DFT results

Within RPBE + dilute-defect thermodynamics with r²SCAN vibrations, a Hf interstitial in Hf-Al compound HfAl (space group Cmcm) (in an open site, not as a dumbbell, lowest such form found) (remark: not checked against measurements) is found to have a log₁₀ of the thermal-equilibrium defect concentration per lattice site at 400 °C at exact stoichiometry of -29.0, a log10 of the equilibrium defect site fraction (per lattice site) at 400 °C, 0.2 at.% Al excess of -31.9 and a log10 of the equilibrium defect site fraction (per lattice site) at 400 °C, 0.2 at.% Hf excess of -26.1. gaseous GaFBr (name: bromofluorogallium) was studied in r²SCAN-D4//ωB97X-D3(BJ) (remark: not checked against measurements), where its vertical ionisation energy (VIE) equals 9.63 eV, its adiabatic ionisation potential (AIP) equals 8.56 eV, its EA_vert equals 2.34 eV, its adiabatic electron affinity equals 2.91 eV and its anion vertical detachment energy equals 3.39 eV. Within r²SCAN+rVV10, Bi adatom on porous free-standing graphene lacking one six-atom ring, with 6 in-plane O atoms taking the place of the rim atoms (where it lands) is found to have a net Bader charge of Bi of 0.05 e, a Hirshfeld spin moment of Bi of 2.83 μB, a net spin moment of 3 μB and a r_min(Bi–O) of 3.79 Å. Within r²SCAN+rVV10, La in place of Hf paired with a vacancy of O at the 180° domain wall on (100) in polar orthorhombic (Pca21) Hf0.5Zr0.5O2 (with the tetragonal pattern reversed and the polar layers in register, cations ordered in planes that alternate along c, charge +1, defect at (0, 0, 0) and (0.25, -0.25, -0.25) of the non-polar parent's cell, 3-fold O site, one defect per 51 Å² of wall) (remark: not checked against measurements; the defect partly reverses its neighbours; the defect changes its form as the wall passes; a layer can be half reversed, so the wall's places are only nominal; the wall doesn't stay at some places; the wall slides freely from some places; uncorrected for its images' field, which can attract the wall) is found to have a defect-to-DW binding energy (positive means attraction) of 0.806 eV. Within transition-state theory on RPBE//r²SCAN+rVV10, the reaction O-Hf(OMe)3* + H2O + H2O → O-Hf(OH)(OMe)2* + MeOH + H2O (co-reactant's ligand exchange; following O-H* + Hf(OMe)4 → O-Hf(OMe)3* + MeOH; the grafted Hf is bonded to one O and one OH of the surface) on α-cristobalite SiO2(101) with single silanols (one OH per surface Si) at 4.9 per nm² (1.63 nm² cell) (remark: r2SCAN+rVV10 missed its lab check on barriers; a lower path may exist; the products lie above the transition state) is found to have a log10 of the rate coefficient in s⁻¹ for crossing the barrier out of the adsorbed state at 100 °C of 10.3, a log10 of the rate coefficient in s⁻¹ for crossing the barrier out of the adsorbed state at 200 °C of 10.8, a log10 of the rate coefficient in s⁻¹ for crossing the barrier out of the adsorbed state at 300 °C of 11.2 and a log10 of the rate coefficient in s⁻¹ for crossing the barrier out of the adsorbed state at 400 °C of 11.5. Cl loss from CoCl(CO)⁺ to give Co(CO)⁺ in the gas phase was studied in ωB97M-V//ωB97X-D3(BJ) (remark: not checked against measurements), where its dissociation energy at 0 K equals 2.58 eV. Within LC-ωPBE-D3(BJ)/SMD//B3LYP-D4, the aqueous cleavage of the Si-N bond of Si(OPO(OH)2)(OH)2-NHSiH3 (a cluster model of nitride in phosphoric acid) by HF2⁻ (3 further explicit waters, etchant at 1 mol/L, associative path) (remark: this method missed its lab check) is found to have a Gibbs free energy of the product complex relative to the separated reactants at 25 °C of -69.5 kJ mol⁻¹. Within LAK, the Pt-Tl compound PtTl2 (space group I4/mcm) (r2SCAN structure) is found to have a mean Fermi velocity vF of 8.22 ×10⁵ m/s. The reaction N-H* + MoCl5 → N-MoCl4* + HCl at a full inhibitor layer of benzenethiol (bound by PhSH + NH2* → C6H5S* + NH3; 3.4 per nm²) on a-Si3N4 slab terminated by NH2 (4.3 nm⁻²) and NH (4.3 nm⁻²) (1.16 nm² cell, gas at 10 Pa) was studied in transition-state theory on optB88-vdW//r²SCAN+rVV10 (remark: not checked against measurements; its edge-sharing tetrahedra may be unusually reactive; one patch of a glass that a learned potential made; the slab has a lower form; with estimated vibrations), where its log10 of the first-order rate constant for reaction of the adsorbed species, in s⁻¹, at 400 °C equals -8.3. An ordered monolayer of the thiol C18H38S (R-SH → RS* + H*, R = octadecyl, H* on a surface anion) on bare (101) surface of anatase TiO2 was studied in BEEF-vdW on rev-vdW-DF2 geometries (remark: this kind of calculation missed its lab check; at one density or more, not every molecule is bonded to the surface; at one density or more, protons moved, so the layer isn't quite the equation's product), where its SAM packing density with the lowest energy per adsorbate (2.58 vs 3.45 vs 5.17) equals 2.58 molecules/nm². Within ωB97M-V/SMD//B3LYP-D4, the third transition state in the aqueous cleavage of the Si-O bond of SiF3-OAs(OH)2 (a cluster model of arsenic-doped oxide) by HF with H3O⁺ (3 further explicit waters, etchant at 1 mol/L, its parts already together, associative path; at this point: Si-O forms) is found to have a Si-O Wiberg bond order (bond to the leaving group) of 0.54, a charge of the central Si in Knizia's intrinsic atomic orbital scheme of 2.05 e, an intrinsic atomic orbital (IAO) charge of the departing oxygen of -0.77 e and a Wiberg bond order (WBO) of the forming silicon–oxygen bond of 0.05. Within HISS, an N dangling bond (backed by two Si) near the interface of SiO2 on Si3N4 (model 2) (2.7 Å into the amorphous Si3N4 from interface 2) (remark: one site in one model; shallow levels aren't counted; the defect moves or rebonds away from this site; probably a metastable form) is found to have a q(EF = E_VBM), a-Si3N4 of 1 e and a stable charge state with the Fermi level at the conduction band minimum of a-Si3N4 of -1 e.